First-principles data

orthorhombic SrHgSiSe4 in Ama2 was studied in r2SCAN meta-GGA, where its average volume per atom equals 28 Å3/atom.
Within r2SCAN+rVV10, a (010)-oriented surface of HgAg<sub>2</sub>GeS<sub>4</sub> in #7 is found to have a surface energy γ of 0.3 J/m^2.
Within r2SCAN+rVV10, the Ca-Al-Bi compound Ca<sub>5</sub>Al<sub>2</sub>Bi<sub>6</sub> in #55 is found to have an average volume per atom of 31 Å3/atom.
Within band alignment in G0W0 (on r2SCAN's bands), the (100) surface of Ga2Si2O7 in P21/c is found to have a G0W0 ionization potential of 10.87 eV and an electron affinity χ of the lowest-energy surface from G_0W_0 of 3.72 eV.